Computed values

1. unmodified ZrN (100) surface, ordered monolayer of the amine C6H7N (R-NH2 → RNH2*, R = phenyl), 3.82 molecules/nm², 2 per cell: rev-vdW-DF2 (remark: this kind of calculation missed its lab check; such changes were mostly too negative) change in work function on coating -0.51 eV
2. Q³ α-cristobalite SiO2(101) surface (4.9 SiOH nm⁻²), band of the scissor of CH2 bonded to two C (mixed with the bend of CH bonded to two C and Ir; C-C stretch of CH bonded to two C and Ir; 5 modes per cell) at the reacting site after the step O-H* + Ir(EtCp)(cod) → O-Ir(cod)* + EtCpH (cod = 1,5-cyclooctadiene), computational cell 1.6 nm² in area: DFT-PBEsol (remark: not checked against measurements; another conformer than in r2SCAN+rVV10; the product may have lower forms) infrared intensity (per cell, field normal to the surface) 8.4 km/mol